DFT results

When the neutral Sn vacancy (VSn) in ZrTaSn₂Se₈ (P2/m) (36 atoms/cell) is calculated with HSE06+D3(BJ) (remark: doubtful: the cell, or its vacuum, may be too small for this result), the DOS within ~0.4 eV of EF is 0.124 states/eV per atom.
We ran HSE on W₃As₅Br (C2/m) (dopants close together) and found that its DOS within ~0.4 eV of EF is 0.326 states/eV per atom.
We ran r²SCAN+SOC on La₂Pt₄Zn₃Al (P-4m2) and found that its DOS within ~0.4 eV of EF is 0.543 states/eV per atom.
We ran r²SCAN on Hf substituting for Sc in CaMgScIn (F-43m) (1 in 8) and found that its DOS within ~0.4 eV of EF is 0.629 states/eV per atom.